With DFT-PBEsol, we obtain for Ca-Si co-doped wurtzite GaN with 8.33% Ca and 8.33% Si on the cation sites ((0001) film at +2% biaxial strain, one quasi-random Ga40Ca4Si4N48 cell, uniform polarization reversal through the layered hexagonal structure) (remark: not checked against measurements) a ferroelectric switching barrier of 417.8 meV per formula unit, an end-point energy difference of the switching path (final minus initial) at fixed dopant arrangement of 1.5 meV per formula unit and a spontaneous polarization P_s (half the switched charge along c) of 124.6 μC/cm².

With DFT-r2SCAN, we obtain for the Au-Fe pair (Au_Si–Feᵢ) in diamond cubic silicon (in its lowest form at each charge) (remark: the spin is unsure) a (+/0) level relative to the valence band maximum of 0.26 eV, a pressure coefficient of ε(+1/0) − E_V of 1 meV/GPa and a pressure dependence of the (+1/0) level depth below E_C, d(E_C − E_T)/dP of -18 meV/GPa.

Calculations on a F-on-O substitution in alpha-alumina (net spin 1 μB at charge 0 and 0 μB at charge -1) with HISS (remark: one charge is never the lowest (negative U); it has rearranged away from the named sites; this method missed its lab check) yield a (0/-) level relative to the valence band maximum of 7.81 eV and a (0/-) level's depth below the conduction band minimum of 1.63 eV.

With HSE06 on r²SCAN geometries, we obtain for an O atom (bonded to 4 In; 3.34 Å from the defect) at interstitial H (charge -1; as a hydroxyl; nearest metals In at 2.4 Å, In at 2.5 Å, In at 2.7 Å, In at 2.9 Å and In at 2.9 Å) in amorphous In2O3 (remark: such values missed their lab check; a learned potential made the glass; it may ionize in a larger cell; metals trap two of the electrons, and in HSE06 such forms are almost never as stable as charge +1; includes a lasting rearrangement of the glass) a ¹⁷O quadrupolar coupling constant C_Q of 1.91 MHz.

Calculations on the reaction Si-O + NH3 → Si-NH2 + H-O of one molecule with one Si-O bond in amorphous phase of CaMgSi₂O₆ (at one 1.68 Å bond picked as typical, with the attacked Si bonded to 4 O, and the leaving O to 2 Si and 1 Mg at angles of 96° and 126° to the bond) with transition-state theory on r²SCAN+rVV10 (remark: not checked against measurements; a learned potential made the glass; other bonds change too; the search is unsure in glasses with a metal; rough, as the saddle's unstable mode wasn't resolved; includes a lasting rearrangement of the glass; no tunnelling or back reaction) yield a reaction rate per bond at 400 °C in equilibrium with a gas reservoir at 1 bar (log10 of the value in s⁻¹) of -10.4 and a reaction rate per bond at 900 °C in equilibrium with a gas reservoir at 1 bar (log10 of the value in s⁻¹) of -3.9.

Calculations on gas-phase silyl group transfer between ScBr₃ and Si₂Cl₆ producing Sc(SiCl₃)Br₂ and SiBrCl₃ with r²SCAN-D4//ωB97X-D3(BJ) (remark: not checked against measurements; an atom bridges the metal and another atom in the product) yield a heat of reaction ΔH at 298 K of 67.4 kJ mol⁻¹.

With LAK on r²SCAN geometries, we obtain for a Zn atom (bonded to 6 O; 3.85 Å from the defect) at an O vacancy (charge +2; the missing O was bonded to 3 Ga and 1 Zn; nearest metals Ga at 2.4 Å, Ga at 2.4 Å, Ga at 2.5 Å, Zn at 2.7 Å and Zn at 3.0 Å) in amorphous gallium-zinc oxide (2:1 Ga:Zn) (remark: such values missed their lab check; a learned potential made the glass; includes a lasting rearrangement of the glass; the sign means little, as η is near 1) a C_Q(⁶⁷Zn) of 15.2 MHz.

Calculations on an O atom (bonded to 3 Ga; 2.91 Å from the defect) at an O vacancy holding two H (charge +2; as one H on metal and a hydroxyl; the missing O was bonded to 3 Ga; nearest metals Ga at 1.7 Å, Ga at 2.1 Å, Ga at 2.9 Å, Ga at 3.3 Å and Ga at 3.4 Å) in Ga₂O₃ (amorphous) with LAK on r²SCAN geometries (remark: such values missed their lab check; a learned potential made the glass) yield a ¹⁷O quadrupolar coupling constant C_Q of 5.85 MHz.

With ωB97M-V/C-PCM//B3LYP-D4 with no outer waters, we obtain for the anation of [Ti(H₂O)₆]³⁺ by H₃SiO₄⁻ in aqueous medium to yield [Ti(H₃SiO₄)(H₂O)₅]²⁺ and H₂O (ligand, in any protonation state: silicate) (remark: the same calculation in ωB97M-V/SMD missed its lab check) a log₁₀ K_bind (25 °C) of 32.8.

Calculations on the etch step (*NH)SiF2(CH3) + HF(g) + H2O(g) → *NH2 + H2O(g) + SiF3(CH3)(g) (HF breaking the last Si-N back bond, with H2O as the proton's relay) on α-cristobalite SiO₂(101) slab terminated by 4.9 single Si–OH groups per nm² of surface (1.63 nm² cell) with transition-state theory on HSE06-D3(BJ)//r²SCAN+rVV10 (remark: r2SCAN+rVV10 missed its lab check on barriers; the products lie above the transition state) yield a log10 of the forward rate constant (s⁻¹) at 25 °C, starting from the adsorbed reactant of -0.3, a log10 of the forward rate constant (s⁻¹) at 250 °C, starting from the adsorbed reactant of 4.7 and a log10 of the forward rate constant (s⁻¹) at 600 °C, starting from the adsorbed reactant of 7.4.

Calculations on an O atom (neighbours In at 2.18 Å (which has 6 O), In at 2.18 Å (5 O), In at 2.19 Å (6 O), In at 2.30 Å (6 O)) in amorphous indium-zinc oxide (2:1 In:Zn) (defect-free, quenched sample 1, 1 eV broadening, energy scale calibrated to ZnO's measured peak) with LAK with a full core hole on r²SCAN geometries (remark: not checked against measurements; a learned potential made the glass) yield an O K-edge σ_abs at peak 1 of 2 of 1.47 Mb and an O K-edge XAS peak cross-section (peak 2 of 2) of 0.60 Mb.

Calculations on Al3Sc (Pm-3m) (L12 structure, under a constant hydrostatic pressure of 8 GPa, in tension along [100], other stresses relaxed, stress and strain counted from the hydrostatic state) with DFT-r2SCAN (remark: past the first instability in r2SCAN) yield a lateral strain normal to both the tensile axis and [010] at 32.5% elongation of -4.4 %, a lateral strain normal to both the tensile axis and [010] at 35% elongation of -4.8 %, a lateral strain normal to both the tensile axis and [010] at 37.5% elongation of -5.0 %, a lateral strain normal to both the tensile axis and [010] at 40% elongation of -5.2 %, a lateral strain normal to both the tensile axis and [010] at 42.5% elongation of -5.4 % and a lateral strain normal to both the tensile axis and [010] at 45% elongation of -5.5 %.